We ran r2SCAN on a sheet of WMoS₂Te₂ and found that its computed largest spacing between adjacent energy levels near the Fermi level is 1.128 eV and its computed energy of the lowest unoccupied state relative to the highest occupied state is 1.128 eV.
We ran PBEsol on In substituting for Hg (site 1 of 3) in Hg₅O₄Br₂ (No. 72) (1 out of 20) (remark: doubtful: two programs disagree under PBEsol) and found that its substitution energy E_sub is -2.35 eV.
We ran HSE06 on the La₂Rh₂Au (1 1 0) surface (No. 65) (7.6 Å thick film) and found that its work function φ is 2.57 eV.
When Au substituting for Ag in AgCu₂ (No. 164) (1 out of 9) is calculated with PBEsol, the mean density of states in a window of roughly ±0.4 eV centred on E_F is 0.293 states/eV per atom.
When VMo (P4/nmm) is calculated with LDA (remark: doubtful: it includes the strain energy of another functional's geometry), the heat of formation is -0.09 eV/atom.
We ran PET-OMat-S (machine-learned potential) on Ag2Fe2Rh8Al3Ga (I4/mmm) and found that its volume per atom is 14.2 Å³ per atom.
When Ag substituting for In (next to 4 Au, 3 Sb and 3 Sn) in Au₄In₃SnSb₄ (No. 8) (1 out of 9) is calculated with r2SCAN, the unit cell dimension a is 8.051 angstrom, the lattice parameter b is 4.650 angstrom, the lattice parameter c is 16.29 angstrom, the average distance from the dopant site to its 10 nearest neighbors is 3.109 angstrom and the change in average atomic volume is -0.993 %.
When La2IrPt3Si4 (P-4m2) is calculated with r2SCAN, the mean density of states in a window of roughly ±0.4 eV centred on E_F is 0.455 states/eV per atom.